LDA predicts that a neutral Ga vacancy (site 6 of 7) in InGa7As2Sb6 [P1] (32-atom cell, from the pure elements) (remark: doubtful: it includes the strain energy of another functional's geometry) has a defect formation energy of 2.6 eV. HSE predicts that the (001) face of Bi2O2S [Pnnm, No. 58] (9.5 Å film) has a conduction band minimum below the vacuum level of 3.9 eV. rev-vdW-DF2 gives a sheet of rhombohedral CrCl3 [R-3, No. 148] (2 layers) a conduction band minimum below the vacuum level of 5.0 eV. r²SCAN gives the (001) surface of Ca2RhF8 [C2/m] (8.5 Å film) an ionisation energy of 6.4 eV. AM05 gives MoNbHf4C2N4 [P1, No. 1] (remark: doubtful: it includes the strain energy of another functional's geometry) a mixing energy relative to Hf4NbMoN6 and Hf4NbMoC6 in the Amm2 structure of -9.421 meV/atom. LDA predicts that NiCo3 [P-6m2, No. 187] has a theoretical band-gap energy of 0.0 eV. r²SCAN gives silicon at the arsenic position (site 1 of 2) in NbTaAsP [Cc, No. 9] (1 in 8) a theoretical energy gap between occupied and unoccupied states of 0.000 eV. evGW0@r2SCAN gives the (111) face of ordered Mg2Si0.25Sn0.75 [Pm-3m, No. 221] (3.8 Å film) a theoretical minimum direct band gap of 1.298 eV. r2SCAN+D3(BJ)-ATM gives tellurium at the bromine position in a sheet of NbS2Br2 (1 in 12) (remark: doubtful) a conduction band minimum below the vacuum level of 5.0 eV. HSE predicts that the (11-20) surface of HgSbAs [R3m] (3.9 Å film) has a D(E) averaged from about 0.2 eV below to about 0.2 eV above EF of 0.234 states/eV per atom. GGA-PBEsol gives the (11-20) face of ZnBaGe [P6_3/mmc, No. 194] (4.4 Å film) a theoretical minimum direct band gap of 0.482 eV. r²SCAN predicts that the (100) face of VTmO4 [I4_1/amd, No. 141] (3.5 Å film) has an ionisation energy of 7.1 eV. LDA gives NaCsPo [P4/nmm, No. 129] a hole conductivity effective mass (directional harmonic mean) of 0.668 mₑ, a G_Hill of 7.52 GPa, a VRH-averaged elastic modulus E of 19.77 GPa, a C11 of 30.95 GPa and a C12 of 8.29 GPa. GGA-PBEsol gives Ni3Pt3Fe7Mn [P4mm, No. 99] a D(E) averaged from about 0.4 eV below to about 0.4 eV above EF of 0.967 states/eV per atom, a degree of spin polarisation around EF of -27.82 % and a maximum local spin moment of 2.840 μ_B. r²SCAN predicts that the (001) face of SC16 GaAs [Pa-3, No. 205] (10.4 Å film) has a surface energy σ of 0.5 J/m². In experiments on GaAs (zinc-blende, F-43m), the surface energy is 0.86 J/m² ((110) face). r²SCAN predicts that the (11-20) face of Sn2Pd4ScMg [R-3m, No. 166] (11.4 Å film) has a D(E) averaged from about 0.2 eV below to about 0.2 eV above EF of 0.446 states/eV per atom.